PBEsol on r²SCAN geometries run on AlMo3 (No. 223), Mo-site Re (Re_Mo), rich limits from the elemental reference phases or the onset of spontaneous vacancy formation, neglecting secondary compound phases (remark: not checked against measurements) finished: Re impurity formation energy in the Mo-rich limit, referenced to bulk Re = 0.10 eV, Re impurity formation energy in the Al-rich limit, referenced to bulk Re = -0.22 eV
LAK on r²SCAN geometries run on amorphous In-Ga-O with In:Ga = 3:1, nearest metal to an H on metal at an O vacancy holding two H (charge 0) (remark: such values missed their lab check; a learned potential made the glass) finished: mean absolute ⁷¹Ga quadrupolar coupling constant C_Q over 9 sites where that atom is Ga = 21.5 MHz, smallest magnitude of the ⁷¹Ga quadrupole coupling constant C_Q over 9 sites where the metal is Ga = 12.2 MHz, largest magnitude of the ⁷¹Ga quadrupole coupling constant C_Q over 9 sites where the metal is Ga = 34.3 MHz, 1σ variability of the ⁷¹Ga QCC magnitude (C_Q) among 9 Ga sites = 8.2 MHz, mean abs. C_Q(⁷¹Ga), 6 GaO_3H_1 sites = 19.7 MHz, mean abs. C_Q(⁷¹Ga), 3 GaO_4H_1 sites = 25.0 MHz
r2SCAN run on Ba-doped tetragonal (P42/nmc) HfO2 with Ba on 6.25% of cation sites and compensating vacancies on 3.12% of O sites, in-plane lattice fixed to the polar phase's (001) plane at -2% biaxial strain, most stable orientation of this phase, one Hf30Ba2O62 special quasirandom structure (remark: not checked against measurements; the tetragonal cell is distorted, and is tetragonal only on average) finished: calculated band gap Eg (counting any defect levels) = 4.68 eV
r2SCAN run on wurtzite aluminum nitride (No. 186), C–Si defect pair (C_N–Si_Al), charge +1, Cs symmetry, atom: the defect's C, with 1 Si and 3 Al as neighbours finished: largest wavenumber from the one-atom partial Hessian (rest of the lattice frozen) = 784 cm⁻¹, single-atom vibrational frequency along the axis of intermediate stiffness with all other atoms frozen = 591 cm⁻¹, lowest principal Einstein frequency of the atom with the rest of the lattice held fixed = 544 cm⁻¹
r2SCAN run on wurtzite-structure ZnS with 33.3% of its cation sites occupied by Mg, unstressed, disorder represented by a single Zn32Mg16S48 quasirandom cell (remark: not checked against measurements) finished: k_t² = 1.2 %
detailed balance with unit sticking on RPBE//rev-vdW-DF2 run on Al(EtCp) adsorbed on Al-terminated NiAl(100) (remark: the same calculation in rev-vdW-DF2 missed its lab check on binding energies; an adsorbate's ring lies on the surface, and has nearly left its metal) finished: log10 of the desorption rate constant in s⁻¹ at 200 °C = 7.4, log10 of the desorption rate constant in s⁻¹ at 300 °C = 9.5, log10 of the desorption rate constant in s⁻¹ at 400 °C = 11.0
PBEsol ΔSCF on r²SCAN+rVV10 geometries run on 0.25 ML O(fcc)/Ir(111)-(2×2), Cl atom (in Cl4Ta; bonded to Ta, and to Ir of the surface; Cl-Ta 2.56 Å, Cl-surface Ir 2.40 Å; one of 2 alike) of reacted TaCl5 (split into Cl4Ta (on Ir and O) and Cl (on Ir)), at a coverage of 0.98/nm² (remark: not checked against measurements; other products may be lower) finished: ΔEB(Cl 2p3/2) + Φ(adsorbate-free surface), relative to the average over 5 Cl bonded to Ta in gaseous TaCl5 = -2.06 eV
r2SCAN run on amorphous In-Ga-Zn oxide (In:Ga:Zn = 5:1:3), O atom (bonded to 2 In and 2 Zn; 3.22 Å from the defect) at an O vacancy holding one H (charge +1; as H on metal; the missing O was bonded to 1 In, 1 Ga and 1 Zn; nearest metals Ga at 1.7 Å, Zn at 1.8 Å, In at 2.3 Å, Zn at 3.4 Å and In at 3.5 Å) (remark: such values missed their lab check; a learned potential made the glass) finished: ¹⁷O quadrupole coupling constant (C_Q) = 3.18 MHz, asymmetry parameter of the nuclear quadrupole interaction = 0.33
r²SCAN+rVV10 run on CF2 adsorbed on a free monolayer of MoSe2, coverage 0.66 per nm², intact finished: Q_Bader(adsorbate), net = -0.04 e, E_vac(after adsorption) − E_vac(before adsorption) = -0.04 eV
HSE06 on r²SCAN geometries run on amorphous multicomponent oxide with In, Ga and Zn cations in a mole ratio of 1:4:1, O atom (bonded to 2 Ga and 1 Zn; 3.10 Å from the defect) at an O vacancy (charge 0; the missing O was bonded to 2 Ga and 1 Zn; nearest metals Ga at 1.6 Å, Zn at 1.7 Å, Ga at 2.2 Å, Ga at 2.6 Å and In at 3.3 Å) (remark: such values missed their lab check; a learned potential made the glass) finished: ¹⁷O quadrupole coupling constant (C_Q) = 5.89 MHz
HSE06 run on ordered Hf0.5Zr0.5O2 (No. 7), Ti–Y defect pair (Ti_Hf–Y_Hf), polar orthorhombic phase, Hf and Zr in alternate (001) planes, charge 0, spin 1/2, about C1 symmetry, nucleus: Zr with 7 O at 2.03 to 2.29 Å, 2.27 Å from the atom with the most spin (remark: not checked against measurements; a lower, rearranged state exists) finished: quadrupolar coupling constant of ⁹¹Zr = -35.7 MHz, nuclear quadrupole coupling asymmetry η = 0.46
PBEsol ΔSCF on r²SCAN+rVV10 geometries run on H-covered Si(100)-p(2×1) with all dimers doubly occupied (one H per dimer Si), O atom (in Cl2OV; bonded to V) of the adsorbed product of the step Si-H* + VOCl3 → Si-VOCl2* + HCl, at a coverage of 0.85/nm² (remark: not checked against measurements; the product may have lower forms; less sure, as electrons probably drifted into a level that the hole pulls down) finished: chemical shift ΔEb of the oxygen 1s binding energy relative to oxygen bonded to vanadium in VOCl3 vapour = -3.09 eV
r2SCAN run on amorphous multicomponent oxide with In, Ga and Zn cations in a mole ratio of 3:1:1, In atom (bonded to 4 O; 3.89 Å from the defect) at interstitial H (charge -1; as a hydroxyl; nearest metals Zn at 2.4 Å, In at 2.6 Å, Ga at 2.6 Å, In at 2.7 Å and In at 2.9 Å) (remark: such values missed their lab check, which had only other elements; a learned potential made the glass; metals trap two of the electrons, and in HSE06 such forms are almost never as stable as charge +1; includes a lasting rearrangement of the glass) finished: nuclear quadrupole interaction constant C_Q(¹¹⁵In) = 221 MHz, asymmetry parameter of the nuclear quadrupole interaction = 0.45
r2SCAN run on additional O atom in a-Ni55W45, in one cell, at the most stable site, with nearby atoms W 2.07, W 2.07, Ni 2.09, W 2.09, W 2.23 Å away (remark: a most stable site has a host atom moved to another place, and a lower one may have been missed; a learned potential made the glass) finished: lowest of the three O vibrational frequencies with host atoms fixed = 340 cm⁻¹, vibrational wavenumber of O in the frozen host (intermediate of three modes) = 398 cm⁻¹, highest of the three O vibrational frequencies with host atoms fixed = 482 cm⁻¹
HSE06-D3(BJ)//r²SCAN+rVV10 with a CCSD(T) cluster correction run on Ge(100)-2×1 with each dimer capped by one SH and one H and all SH aligned along one side of the row, etch step (*Ge)2(*GeH)Ge(SH) + HF(g) → (*Ge)2(*GeH)GeF + H2S(g) (HF replacing SH), at the Ge initially bonded to S at 2.27 Å and to Ge at 2.45, 2.46 and 2.51 Å, breaking its 2.27 Å bond, 1.28 nm² cell (remark: not checked against measurements) finished: initial-state adsorption energy Ead (negative for binding) = -0.36 eV, ΔE_rxn with reactants and products at infinite separation = 0.26 eV, adsorbed product complex energy with respect to the isolated reactants = -0.02 eV, desorption energy of the gas-phase product = 0.28 eV
ωB97X-D3(BJ) run on gas-phase formation of Mo(NH2NH)I3 and HI from MoI4 and N2H4 by protonolysis finished: length of the newly formed Mo–N bond in the first product = 1.91 Å, Mayer bond order of the first product's new molybdenum–nitrogen bond = 1.47, q_Mo (Hirshfeld, product 1) = 0.43 e, d(H–I) of the new bond in the second product = 1.61 Å, MBO(H–I) for the new bond in the second product = 0.99
RPBE//rev-vdW-DF2 run on the reaction Si3H8* → SiH3SiH2SiH2* + H* on Si-terminated tetragonal MoSi2(112) precovered with 1.8 C6H6 per nm², 1.65 nm² cell (remark: the clean surface's cell may differ in width) finished: difference in gas-referenced transition-state energy between the covered and clean surfaces (covered − clean) = 0.33 eV
HSE06 ΔSCF on r²SCAN+rVV10 geometries run on pristine (-111) facet of m-HfO2, Si atom (in Cl2Si; bonded to 2 Cl, and to 2 O of the surface) of the adsorbed product of the step SiCl3* → SiCl2* + Cl* (earlier: Si2Cl6 dissociates at its bond to SiCl3; SiCl3 = trichlorosilyl), at a coverage of 0.76/nm² (remark: not checked against measurements; the product may have lower forms) finished: Si 2p3/2 binding energy shift relative to Si bonded to 3 Cl and Si in gas-phase Si2Cl6 = -0.91 eV
r2SCAN run on rutile GeO2 (P42/mnm) doped with Mo on 2.08% of the Ge sites (7.5×10²⁰ cm⁻³), neutral dopants in a periodic supercell, undoped r2SCAN lattice parameters, without SOC (remark: not checked against measurements) finished: average position of the lowest minority-spin Mo d state in the conduction band above E_VBM = 3.57 eV, bottom of the lowest minority-spin Mo d level in the conduction band, above the valence band edge = 3.44 eV, E_top − E_VBM of the lowest minority-spin Mo d resonance in the conduction band = 3.67 eV, occupancy of the lowest Mo d level in the conduction band, minority spin = 0.0 %, share on Mo of the lowest minority-spin Mo d level in the conduction band = 78 %
rev-vdW-DF2//r²SCAN+rVV10 run on clean GaP(110) slab, etch step HF(g) → F (on 1 Ga) + H (on 1 P) (HF splitting its H-F bond, starting over Ga and P), 1.25 nm² surface cell (remark: not checked against measurements) finished: binding energy of the reactant on the surface before reaction (negative if bound) = -0.56 eV, E(product) − E(separated reactants) = -0.89 eV, energy of the lowest-lying product found for the same dissociation relative to the separated reactants (connectivity may differ from that written) = -1.07 eV
DLPNO-CCSD(T)/CBS//B3LYP-D4 plus ωB97M-V/SMD solvation run on Si(SiH3)2(OH)-H + H3O⁺ (aq), acid hydrolysis of the Si-H bond (Si cluster), 1 M etchant, +3 explicit H2O, direct reaction, no adduct formed (remark: this method missed its lab check; the change with temperature is unreliable; probably too high, as the hydronium must stay beside the bond) finished: lg(k/s⁻¹) per bond from Eyring theory at 80 °C and c(etchant) = 1 mol/L = -7.1, lg(k/s⁻¹) per bond from Eyring theory at 160 °C and c(etchant) = 1 mol/L = -5.1
r²SCAN+rVV10 run on one zinc atom on free-standing monolayer 1H-MoTe2 with oxygen in place of one tellurium of the upper face, relaxed adsorption configuration, approached from below finished: Bader charge of Zn = 0.04 e, Hirshfeld magnetic moment of Zn = 0.00 Bohr magnetons, spin moment of the whole cell (N↑ − N↓) = 0.0 Bohr magnetons, shortest Zn–Te distance d_min = 3.43 Å
r²SCAN+rVV10//rev-vdW-DF2 run on the reaction AlH3(N(CH3)3)* → AlH3* + N(CH3)3* on Al-terminated RuAl(100) precovered with 2.5 Me-amd per nm², 1.61 nm² cell, Me-amd: N,N'-dimethylacetamidinate (remark: the same calculation in rev-vdW-DF2 missed its lab check on clean surfaces' barriers; only an estimate, as no saddle converged; the clean surface's cell may differ in width) finished: difference in gas-referenced transition-state energy between the covered and clean surfaces (covered − clean) = 0.31 eV
harmonic transition-state theory on r²SCAN+rVV10//rev-vdW-DF2 run on the reaction CH3CH2OH* → CH3CHOH* + H* on Ru(0001) precovered with 2.5 acac per nm², 1.59 nm² cell, acac: acetylacetonate (remark: the same calculation in rev-vdW-DF2 missed its lab check on clean surfaces' barriers) finished: log10 of the forward rate constant in s⁻¹ at 200 °C = 4.8, log10 of the forward rate constant in s⁻¹ at 300 °C = 6.3, log10 of the forward rate constant in s⁻¹ at 400 °C = 7.3, log10 of the reverse rate coefficient in s⁻¹ per surface site at 300 °C, for unit coverages of the reacting species = 6.2
PBEsol run on wurtzite-structure ZnO with 8.33% of its cation sites occupied by Co, zero stress, one Zn44Co4O48 SQS supercell, best unconstrained minimum-energy path found for switching 48 f.u. (remark: not checked against measurements; a structure has almost no gap, so the k-mesh may be too coarse) finished: ferroelectric switching barrier = 59.1 meV per formula unit
RPBE//r²SCAN+rVV10 run on clean AlAs(110) slab, reaction As(CH3)3(g) → As(CH3)2* + CH3* (dissociative adsorption; As(CH3)2 goes to the As atom and CH3 to the Al atom) at two bonded surface atoms (bare Al and bare As), 1.36 nm² supercell (remark: r2SCAN+rVV10 missed its lab check on barriers) finished: forward barrier from the adsorbed state = 1.99 eV, transition-state energy relative to the separated reactants = 1.57 eV, reverse activation energy = 1.62 eV
HSE06 on r²SCAN geometries run on amorphous In-Zn-O with In:Zn = 2:1, O atom (bonded to 4 In at 2.09 to 2.27 Å), defect-free quenched configuration #4 (remark: such values missed their lab check; a learned potential made the glass) finished: ¹⁷O quadrupole coupling constant (C_Q) = -2.73 MHz
HSE06 run on IGZO (InGaZnO4) (No. 10), Ga-site Co (Co_Ga), Ga and Zn ordered in rows, charge -1, spin 3/2, about Cs symmetry, nucleus: Co with 5 O at 2.00 to 2.26 Å, part of the defect and with the most spin finished: atomic spin population (Voronoi partitioning) = 2.742 electrons, s contribution to the site's PAW-sphere spin magnetisation = 0.008 electrons, PAW-sphere p spin population of the atom = 0.030 electrons, atomic d spin population ρd (PAW sphere) = 2.673 electrons
ωB97X-D3(BJ) run on gaseous CuOI finished: molecular dipole moment = 1.55 D
PBEsol run on polar Pca2₁ HfO2 containing Lu on 6.25% of cation sites together with compensating O-site vacancies on 1.56% of O sites, film orientation (111), biaxial strain 0%, alloy model: one Hf30Lu2O63 SQS, domain state: single, tensor axes: 1 = long axis, 3 = P direction from the fluorite reference (remark: not checked against measurements) finished: piezoelectric tensor component e33 = -1.15 C m⁻², piezoelectric tensor component e31 = -1.29 C m⁻², piezoelectric tensor component e32 = -1.27 C m⁻², piezoelectric tensor component e15 = -0.18 C m⁻², piezoelectric tensor component e24 = 0.66 C m⁻²
r²SCAN+rVV10 run on surface-hydroxylated α-Al2O3(0001) with bridge-bonded OH at an areal density of 15.3 nm⁻², band of the O-H stretch of OH bonded to two Al (the higher in wavenumber of 2 such; 3 modes per cell) at the reacting site before the step O-H* + SiPh(OMe)3 → O-SiPh(OMe)2* + MeOH, cell area 1.4 nm² (remark: not checked against measurements) finished: integrated IR absorption intensity per cell, polarised along the surface normal = 37 km/mol
rev-vdW-DF2 run on β-Si3N4(0001) with surface densities of 6.0 nm⁻² for NH2 and 6.0 nm⁻² for NH, band of the N-H stretch of hydrogen-bonded NH2 bonded to Hf and Si (the lower in wavenumber of 2 such; one mode per cell) at the reacting site after the step N-HfCl3* + NH3 → N-HfCl2(NH2)* + HCl (earlier: HfCl4 binds at N-H and loses Cl as HCl), cell area 1.5 nm² (remark: the product may have lower forms) finished: avg. bond length (stretching bonds) = 1.045 Å